{"compound": "C dangling bond (three Si back bonds) near the interface of SiO₂ with the polar faces of 4H-SiC", "system": "0.8 Å into the 4H-SiC from interface 2, the C face, (000-1), of 4H-SiC against SiO2, total charge +1, reaction: C-F → bare C + F in a nearby bond", "method": "DFT-HSE06", "remark": "one path at one site in one model; not checked against measurements", "energy of the final state relative to the neutral passivated site alone and a hole at the valence edge of 4H-SiC [eV]": 3.20}